compound & symmetry & system & method & remark & result \\
\hline
β-ZrF4(100) with one added ZrF4 unit & - & ligand transfer F* + BCl3 → Cl* + BFCl2, which hands Cl to the added Zr atom (originally bonded to 6 F), 1.54 nm² cell & r²SCAN+rVV10 & this method missed its lab check on barriers; a more strongly bound state lies off this path & maximum energy climb along the path through desorption, from any state to a later one 0.34 eV \\
amorphous In-Ga-Zn oxide (In:Ga:Zn = 2:3:1) & - & O atom (of a hydroxyl; neighbours Zn at 2.18 Å (which has 6 O), In at 2.20 Å (3 O), In at 2.28 Å (6 O); H at 1.001 Å; 1.0 Å from the defect) at interstitial H (charge -1; as a hydroxyl; nearest metals Zn at 2.2 Å, In at 2.4 Å, In at 2.6 Å, In at 2.8 Å and Ga at 3.3 Å) & r2SCAN & such values missed their lab check; a learned potential made the glass; metals trap two of the electrons, and in HSE06 such forms are almost never as stable as charge +1 & C_Q(¹⁷O) -4.08 MHz; quadrupolar asymmetry 0.75 \\
a-InGaZnO₄ terminated by OH at an areal density of 6.9 nm⁻² & - & band of the antisymmetric deformation of CH3 bonded to Ga (2 modes per cell) at the reacting site after the step O-GaMe2* + H2O → O-GaMe(OH)* + CH4 (earlier: GaMe3 binds at O-H and loses Me as CH4), simulation cell of 1.2 nm² & rev-vdW-DF2 & such values missed their lab check in r2SCAN+rVV10; one small patch, and a learned potential made the glass; the product may have lower forms & intensity-weighted centroid of the harmonic frequencies 1406 1/cm \\
pristine (-111) facet of m-HfO₂ & - & surface Hf atom (bonded to 6 O, and to Cl of the adsorbate; 1.3 Å below the adsorbate-free surface's top heavy atom; one of 4 alike) beside the adsorbed product of the step ZrCl4 → ZrCl3* + Cl*, surface coverage 0.76 nm⁻² & HSE06 ΔSCF on r²SCAN+rVV10 geometries & its lab check passed, but had no case like this; its calibration, in a metal, may not carry over; the product may have lower forms; less sure for a transition metal in a compound & Hf 4f7/2 BE (vs. E_vac of the adsorbate-free surface, one-point calibration to experiment) 21.72 eV \\
reactant complex of the gas-phase protolysis Si(CH3)3(N(CH3)2) + CH3C(O)OH → Si(CH3)2(N(CH3)2)(OC(CH3)(O)) + CH4 & - & spin-zero state & ωB97X-D3(BJ) & - & relative entropy at 298 K and 1 bar (vs. separated reactants) -167.6 J/(mol K); bond length d_N–H of the additional bond between the two reacting species 1.69 Å; bond order (Mayer) of the additional N···H bonding interaction between the reactants 0.13; Hirshfeld group charge Q of the atoms originating from the first reactant 0.11 e \\
cubic NiAl & Pm-3m & vacancy-mediated Os diffusion, on the Ni sublattice, in a pair with one Ni vacancy & PBEsol on r²SCAN geometries & the same calculation in r2SCAN missed its lab check & diffusion activation energy at constant vacancy concentration 3.69 eV \\
orthorhombic ordered Mg₀.₅Zn₀.₅O & Pmc2₁ & Co replacing Zn, atomically ordered alloy & r2SCAN & - & distance between Co and its nearest neighbor O in the +2 charge state 1.82 Å; Co off-site displacement, q = +2 0.01 Å; distance between Co and its nearest neighbor O in the +1 charge state 1.87 Å; Co off-site displacement, q = +1 0.03 Å; distance between Co and its nearest neighbor O in the 0 charge state 1.98 Å; Co off-site displacement, q = 0 0.00 Å \\
hexagonal La₂O₃ & P-3m1 & Ti replacing La, charge +2, spin 1/2, about Cs symmetry, nucleus: La with 7 O at 2.34 to 2.80 Å, 2.8 Å from the atom with the most spin, mean of 2 alike & PBEsol on HSE06 geometries & - & ∫(ρ↑ − ρ↓) dV over the atom's Voronoi cell -0.005 electrons \\
amorphous Ga-Zn mixed oxide with a molar Ga-to-Zn ratio of 1:2 & - & Ga atom (bonded to 5 O at 1.86 to 2.13 Å), pristine, quenched model 4 & r²SCAN with semicore states & such values missed their lab check; a learned potential made the glass & ⁷¹Ga quadrupole coupling C_Q (eQV_zz/h) -11.3 MHz \\
Cl loss from SiHCl₃* to give SiHCl₂* and Cl* on the Si-terminated (111) facet of CoSi₂ already carrying 5.4 Co adatoms per nm² & - & A = 1.12 nm² & harmonic transition-state theory on optB88-vdW//rev-vdW-DF2 & the same calculation in rev-vdW-DF2 missed its lab check on clean surfaces' barriers; it may split as it lands; the program warned about an electronic state; DFT didn't follow the whole path & log10 of the forward rate constant in s⁻¹ at 200 °C 9.6; log10 of the forward rate constant in s⁻¹ at 300 °C 10.1; log10 of the forward rate constant in s⁻¹ at 400 °C 10.5 \\
V on Ru's site in amorphous Ru50Ti50 & - & mean over sites & PBEsol on r²SCAN geometries & not checked against measurements; a learned potential made the glass & substitutional defect formation energy (bulk V and bulk Ru reservoirs) 0.52 eV \\
a-InGaZnO (In:Ga:Zn = 3:1:1) & - & O atom (bonded to 1 In and 2 Ga; 3.79 Å from the defect) at interstitial H (charge -1; as H on metal; nearest metals Zn at 1.6 Å, Ga at 1.8 Å, In at 3.1 Å, In at 3.3 Å and In at 3.3 Å) & HSE06 on r²SCAN geometries & such values missed their lab check; a learned potential made the glass; usually not the lowest form at this charge & C_Q(¹⁷O) 5.02 MHz \\
the second transition state in the aqueous cleavage of the Si-O bond of SiH2(SiH3)-OH (a cluster model of silicon) by water (helped by H3PO4) & - & 3 further explicit waters, etchant at 1 mol/L, associative path; at this point: Si-O breaks and H transfer & B3LYP-D4/C-PCM & - & Si(central)–O(leaving) bond length 2.728 Å; magnitude of the imaginary wavenumber 556 1/cm \\
C on O's site near the interface of amorphous Al2O3 on β-Ga2O3(-201) & - & 0.8 Å from interface 1 on the β-Ga₂O₃ side & TASK & one site in one model; shallow levels aren't counted; the defect moves or rebonds away from this site; includes a wider rearrangement of the stack & lowest-formation-energy charge state, E_F at VBM of β-Ga₂O₃ 6 e; favored defect charge state with the Fermi level at E_C of β-Ga₂O₃ -1 e \\
polar orthorhombic Hf₀.₅Zr₀.₅O₂ (space group 29) with cation-site Be at 3.12% and compensating O vacancies on 1.56% of the O sublattice & - & (001) epitaxial film, +2% biaxial strain, alloy modeled by one Zr₁₆Hf₁₅BeO₆₃ SQS, polarization reversal of 32 formula units along the lowest path found without constraints & LDA & not checked against measurements; the path passes a structure below both polar states & ferroelectric switching barrier 21.7 meV per formula unit \\
cubic Ag & Fm-3m & fully relaxed (111)[-1-12] shear deformation & r2SCAN & - & relative volume change at 1.4% shear strain 0.0 %; relative volume change at 3.5% shear strain 0.0 %; relative volume change at 7% shear strain 0.2 %; relative volume change at 10.5% shear strain 0.5 % \\
BP & F-43m & Ga on B's site at the coherent twin boundary on (111), a rotation twin, charge 0 & r²SCAN (VASP) & not checked against measurements; no larger than its uncertainty & change in the fault energy per 1% of sites (of the B sites, estimated for a dilute random solution) -0.1 mJ/m² \\
α-quartz SiO2 & P3221 & P on Si's site next to Sn on Si's site, in its lowest form at each charge & r2SCAN & the supercell may bias an open shell's anisotropy; not checked against measurements & lowest eigenvalue of the elastic dipole tensor in charge state 0 (positive for lattice expansion) -1.5 eV; second-largest principal component of the elastic dipole tensor for charge state 0 (positive if the defect expands the lattice) 4.5 eV; elastic dipole tensor, max. principal value (q = 0, > 0 for expansion) 9.8 eV \\
Al2O3 on 4H-SiC(0001) & - & O atom (bonded to 1 C at 1.49 Å and 2 Al at 1.75 to 2.17 Å; 2.1 Å from the defect's centre; 0.6 Å into the amorphous Al2O3 from the interface at the C face (000-1) of 4H-SiC) at an O vacancy (charge +2; 1.8 Å into the amorphous Al2O3 from the interface at the C face (000-1) of 4H-SiC) in a stack & HSE06 ΔSCF & atoms' shifts narrowly missed their lab check; one small model of the interface; includes a wider rearrangement of the stack; atoms move off their sites & O 1s binding energy shift with respect to the same atom without the defect 1.42 eV \\
tetragonal IrO₂ & P4₂/mnm & Ge in solid solution, rich limits from the elemental reference phases or the onset of spontaneous vacancy formation, neglecting secondary compound phases & PBEsol on r²SCAN geometries & the same calculation in r2SCAN missed its lab check & activation energy for Ir-vacancy-mediated diffusion at equilibrium under Ir-rich conditions, referenced to the most stable site 7.69 eV; equilibrium activation energy for diffusion by the Ir vacancy mechanism, relative to its most stable site (O-rich limit) 5.03 eV \\
rock salt Al0.67Sc0.33N with Mg on 4.17% of the cation sites and Hf on 4.17% of the cation sites & - & stress-free, one quasi-random Al28Sc16Hf2Mg2N48 cell & LDA & the same calculation in r2SCAN+rVV10 missed its lab check & energy referenced to the wurtzite polymorph -26.9 meV per formula unit \\
monoclinic ZrO₂ & - & pair made of an O self-interstitial and Si replacing Zr, charge +1, spin 1/2, about C1 symmetry, nucleus: Si with 6 O at 1.73 to 1.87 Å, part of the defect, 1.85 Å from the atom with the most spin & HSE06 & the isotropic part lacks core polarization & ²⁹Si isotropic hyperfine coupling constant 15.9 MHz; ²⁹Si anisotropic hyperfine parameter b (with A∥ = a + 2b) -0.44 MHz \\
reactant complex of the gas-phase ligand exchange Mo(CH2CHCH2)Cp(CO)2 + AlI3 → MoCpI(CO)2 + Al(CH2CHCH2)I2 & - & spin-zero state & ωB97M-V//ωB97X-D3(BJ) & not checked against measurements & enthalpy relative to the separated reactants at 298 K -89.6 kJ mol⁻¹ \\
Ru & P6₃/mmc & ordered As-for-Ru substitution (1 per 16 Ru sites), Ru₁₅As (P-6m2), uncharged cell & PBEsol & - & average lattice constant a (per host unit cell) 2.697 Å; average c-axis length normalized to the host unit cell 4.254 Å \\
Si & - & pair made of the O interstitial and a Se substitutional, spin-1/2 center with charge +1, near-Cs symmetry & DD-PBE0 on HSE06 geometries & probably depends on the cell's size & summed spin population Σρ(O) 0.01 electrons; summed spin population Σρ(Se) 0.03 electrons; summed spin population Σρ(Si) 0.96 electrons \\
LiF & Fm-3m & cleavage on the (211) plane, cut between atomic planes 0.81 Å apart, with Li and F outermost on both sides & r2SCAN & - & traction at a rigid opening displacement of 1.05 Å 19.2 GPa; traction at a rigid opening displacement of 1.4 Å 15.3 GPa; traction at a rigid opening displacement of 1.9 Å 10.4 GPa; traction at a rigid opening displacement of 2.6 Å 5.14 GPa; traction at a rigid opening displacement of 3.6 Å 1.98 GPa \\
excess Fe atom in non-crystalline Si₃N₄ & - & in the 0 charge state, mean over the most stable site of each cell & r2SCAN & a learned potential made the glass; the guest binds to a flaw of the glass in some cells; charge or spin leaves the guest in some cells; an electronic state is unsure & Bader partial charge of iron 0.80 e; total spin magnetic moment 3.5 Bohr magnetons \\
a shorted capacitor of wurtzite GaN (0001) between IrO2-ended SrIrO3(001) electrodes & - & 8 cation planes thick, cubic perovskite SrIrO3 strained to fit the film, single domain & PBEsol with a finer k-mesh on r²SCAN+rVV10 geometries & the same calculation in r2SCAN+rVV10 missed its lab check; an electrode reconstructed; an interface reacted; sensitive to spin; includes any change in the interface's bonding & electron barrier change ΔΦ_n upon polarization switching (away from the electrode minus toward it) 0.17 eV \\
reaction Al(N(CH3)2)(acac)* → Al(acac)* + N(CH3)2* on Al-terminated Ni2Al3(10-11) & - & acac: acetylacetonate & rev-vdW-DF2 & this method puts whole depositions too far uphill & reaction energy for separately adsorbed reactants and products 0.08 eV \\
Ni & - & vacancy-mediated In diffusion on the Ni sublattice, path: the lowest for long-range travel & RPBE & this method missed its lab check & lowest principal value of the elastic dipole difference, saddle point minus orientation-averaged ground state (positive = expansive) -1.9 eV; intermediate principal value of the saddle-point elastic dipole tensor relative to the orientation-averaged ground state (positive = expansive) 0.9 eV; max. principal value of the migration dipole tensor, transition state minus orientational average of the ground state (> 0 for expansion) 7.8 eV \\
Ti₃AlC(001)/a-HfO₂/Ti₃AlC(001) stack & - & O atom (bonded to 4 Hf at 2.04 to 2.56 Å; 3.2 Å from the defect's centre; 4.5 Å into the amorphous HfO2 from the electrode's outer plane) at F on O's site (1.8 Å into the amorphous HfO2 from the electrode's outer plane) in a stack & r²SCAN ΔSCF & atoms' shifts narrowly missed their lab check; one small model of the interface; the stack's own moments are left out; the shift's zero is unsure by a few tenths of an eV & O 1s core-level shift relative to the mean binding energy 3 to 5.5 Å from the metal in defect-free amorphous HfO₂ -0.21 eV \\
rutile TiO₂ & - & F replacing O, overall spin moment 0 μB when the defect charge is +1, 1 μB when it is 0 & HISS & depends on the cell's size; such values missed their lab check & vertical photoionization energy for electron emission from charge state 0 2.05 eV \\